Crystal & Symmetry & Theory & Isotropic modulus of rigidity [GPa] & Aggregate Young's modulus [GPa] & Isotropic Poisson's ratio & Stiffness matrix element C11 [GPa] & Stiffness matrix element C12 [GPa] & Stiffness matrix element C13 [GPa] & experiment \\
\hline
rock-salt HfN & Fm-3m & BLYP & 138 & 348 & 0.265 & 512 & 114 & 114 & shear modulus 202 GPa (cubic), Young's modulus 530 GPa (fcc), Poisson's ratio 0.25 (cubic), C11 679 GPa (rock salt), C12 119 GPa (rock salt) \\